{"formula": "Cs2HgAlBr5", "sg": "I4mm", "xc": "r²SCAN+rVV10", "electron effective mass in the ab plane [m₀]": 1.4, "c-axis electron effective mass [m₀]": 0.74}
{"formula": "C15H13ClO5", "sg": "P-1", "xc": "r²SCAN+rVV10", "electron effective mass at 12° from [101̄] [m₀]": 4.2, "electron effective mass at 14° from [110] [m₀]": 22}